crystal & theory & valence band offset ΔE_v (positive if lower in LaScO3) [eV] & calculated band gap E_g of AgNbO3 [eV] & calculated band gap E_g of LaScO3 [eV] \\
\hline
silver niobate/lanthanum scandate heterojunction, (001) orientation, at the in-plane lattice constant of PbHf0.75Ge0.25O3 & a dielectric-dependent hybrid + SOC & 0.892 & 2.20 & 6.18 \\